Pd2Ag7 (P-31m) by r2SCAN+D3(BJ)-ATM+SOC (remark: doubtful) => density of states within about 0.4 eV of the Fermi level 0.340 states/eV per atom
Ta3Mo, (100) film, about 9 Å thick ({110} on the underlying cubic axes), with Cr for the outermost Mo by HISS => work function 4.82 eV
delafossite silver indium oxide (R-3m), indium-site vanadium, 1 in every 7 substituted by r²SCAN => net spin moment of the cell 1.948 μB, largest spin moment on one atom 1.609 μB
Ni2Al5, (001) thin film, with a thickness of about 10 Å by HSE06 => computed band gap 0.00 eV
(0 1 0)-oriented CrRu5 surface (Cm), film thickness 8.0 Å by PBEsol => density of states within about 0.2 eV of the Fermi level 1.219 states/eV per atom
Hg3SSe2 (Cm), mercury-site cadmium (Cd(Hg)) (next to 1 S and 3 Se), 1 in every 18 substituted by HSE06 => computed gap between filled and empty levels 0.149 eV
CaCu2Si (R-3m), (11-20) surface, 4.1 Å film by LDA => computed band gap 0.00 eV
K3RbCdP2 (R3m) by r²SCAN => bulk modulus 17 GPa
(11-20)-oriented YScAsTe surface (R3m), film thickness 4.0 Å by HSE06 => work function 3.83 eV
Ga4Al2N3P3 (P2), neutral missing nitrogen atom (v(N)) (next to 2 Al and 2 Ga), 24-atom supercell, elemental reference states by HSE06 (remark: doubtful: it includes the strain energy of another functional's geometry) => defect formation energy 2.62 eV
Y3CuSnSeS6 (P1), middle pair by r²SCAN => interaction energy of the pair (negative for attraction) -0.018 eV
Nb6TeSe (Pm-3) by PET-OMAD-S (machine-learned potential) => transverse speed of sound in a polycrystal 3.038 km/s, elastic Debye temperature 389.8 K
Zr3InC (C2/m), (110) surface, 8.4 Å film by LDA => density of states within about 0.2 eV of the Fermi level 0.869 states/eV per atom
Ca4PdAu2Ag (R-3m), neutral missing silver atom (v(Ag)), supercell of 32 atoms by PBEsol => density of states within about 0.4 eV of the Fermi level 0.561 states/eV per atom
(0 1 0)-oriented InGeTe3 surface (P21/m), film thickness 6.4 Å by r2SCAN+D3(BJ)+SOC => computed band gap 0.00 eV
Ca2Pd3Ga (R-3m), calcium-site tantalum (Ta(Ca)), dopant: Ta, 12.5% by r²SCAN => density of states within about 0.4 eV of the Fermi level 0.476 states/eV per atom
(1 1 0)-oriented La5CS4 surface (I4/m), film thickness 12.9 Å by optB88-vdW => work function 2.64 eV
Sc2Rh4Pt2B (I4/mmm), neutral rhodium antisite on the platinum site (Rh(Pt)), supercell of 36 atoms by PBEsol => density of states within about 0.4 eV of the Fermi level 0.638 states/eV per atom
(1 1 0)-oriented Ti3Pt5 surface (P4/mmm), film thickness 7.0 Å by HSE06 => computed band gap 0.00 eV
RbHgSbSe3 (P21/c) by PBEsol => energy of formation -0.53 eV/atom
MgCd6Te7 (Imm2), neutral magnesium self-interstitial (Mg(i)), supercell of 28 atoms by r²SCAN => largest shift of a host atom 1.977 Å
(0 1 0)-oriented ordered AgTe0.5S1.5 surface (Cc), film thickness 11.4 Å by r²SCAN => ionization energy 5.34 eV
MgAg2AsS4 (I-4), silver-site cadmium (Cd(Ag)) (site 2 of 2), 1 in every 8 substituted by WC => density of states within about 0.4 eV of the Fermi level 0.227 states/eV per atom
SnGe3S2Se2 (Cm) by PBEsol => lattice constant a 6.768 Å, lattice constant b 3.899 Å, lattice constant c 13.27 Å, density 5.381 g/cm³, mean distance to the nearest neighbour 2.660 Å, mean distance from Se to its 3 nearest neighbours 2.677 Å
TiSn2PtSe8 (P1), neutral tin antisite on the selenium site (Sn(Se)) (site 3 of 8), supercell of 24 atoms by rVV10 => density of states within about 0.4 eV of the Fermi level 0.310 states/eV per atom
Ti4NbCN4 (I4/mmm) by PBEsol => density of states within about 0.4 eV of the Fermi level 0.407 states/eV per atom
Nb8MoRh7 (I4mm), middle impurity pair by HISS => density of states within about 0.4 eV of the Fermi level 0.691 states/eV per atom
CoPdP (P4/nmm), (100) surface, 7.1 Å film by optB88-vdW (remark: doubtful: it includes the strain energy of another functional's geometry) => surface energy 1.87 J/m2
Ca2Cu3Ga2 (C2/m), gallium-site lithium (Li(Ga)), 1 in every 8 substituted by HSE06 (remark: doubtful: it includes the strain energy of another functional's geometry) => substitution energy 0.95 eV
Bi2In2GaSbSe9 (Cm) by HSE06+D3 (remark: doubtful: the cell and its end members may not have kept one structure) => energy of mixing from Bi2In2Sb2Se9 and Bi2In2Ga2Se9 in the C2/m structure -0.921 meV/atom
MoRu4Al3 (I4/mmm) by HSE06 (remark: doubtful: it includes the strain energy of another functional's geometry) => energy of formation -0.77 eV/atom
Mg2Si (dimagnesium silicide) (P-62m), silicon-site aluminum (Al(Si)) (site 2 of 2), 1 in every 18 substituted by PBEsol => lattice constant a 7.077 Å, lattice constant c 4.037 Å, mean distance from the doped site to its 9 nearest neighbours 2.947 Å, change in volume per atom 0.628 %